1. TmAl2 (Fd-3m): r2SCAN meta-GGA majority-minus-minority spin polarisation of the current 0.00 %, lowest intraband plasma frequency over all polarization directions 4.00 eV, maximum directional plasma frequency ω_p,max 4.00 eV, product of bulk resistivity and electron mean free path 15.2 10⁻¹⁶ Ω m², ρλ along the best axis 15.2 10⁻¹⁶ Ω m², (ρλ)_max (worst axis) 15.2 10⁻¹⁶ Ω m²
2. Zn3BeO4 (I-42m), neutral O vacancy, O-rich: HSE06 hybrid DFT formation energy E_f 4.09 eV
3. orthorhombic Au6CdIn (No. 38), (001) face: the study of adsorption in BEEF-vdW (on RPBE's structures) σ_BEEF-vdW(ΔE_ads(H)) 0.22 eV, σ_BEEF-vdW(ΔE_ads(O)) 0.29 eV, σ_BEEF-vdW(ΔE_ads(H) − ΔE_ads(O)) 0.34 eV
4. tetragonal ZrNb2Al4 (No. 139), (001) face: r2SCAN meta-GGA E_surf 2.11 J m-2
5. rhombohedral TiMoC2 (No. 166), (10-14) face: r2SCAN+rVV10 WF 3.96 eV
6. perovskite neodymium orthochromite: r2SCAN+U (remark: 4f moments left out) total magnetic moment per atom 0.00 μB/atom
7. rhombohedral ScSbTe3 (No. 160), (11-20) face: r2SCAN+rVV10 E_surf 0.64 J m-2
8. tetragonal Ag16Ga8AlB7Se32 (No. 82), (110) face: r2SCAN meta-GGA E_surf 0.29 J m-2
9. Hf3B3C (Cmcm), face: (0 1 0): r2SCAN meta-GGA minimum surface energy among terminations of the (010) plane 2.12 J m-2
10. rhombohedral Li2Si (No. 166), (0001) face: r2SCAN+rVV10 WF 2.24 eV
11. monoclinic Pb3(BO3)2 (No. 12): r2SCAN+rVV10 computed smallest direct gap 3.21 eV
12. 3C-SiC (F-43m): r2SCAN+rVV10 total magnetic moment per atom 0.00 μB/atom
13. rhombohedral YBiTe3 (No. 160): r2SCAN meta-GGA high-frequency dielectric constant ε_∞ (r2SCAN) 12.95
14. triclinic HgCd7Zn8Te12Se4 (No. 1): HSEsol total magnetic moment per atom 0.00 μB/atom
15. cubic Ru16Si15Te (No. 225): r2SCAN meta-GGA volume 12.7 A^3/atom
16. tetragonal Mn5GeB2 (No. 140): r2SCAN meta-GGA elongation ratio of the Wulff shape 1, flatness of the Wulff polyhedron 1.16, area fraction of the dominant facet family in the Wulff shape 34 %, Wulff-averaged surface energy 1.91 J m-2, E_f of a 5 nm nanoparticle -0.100 eV per atom, sphericity of the Wulff shape 0.97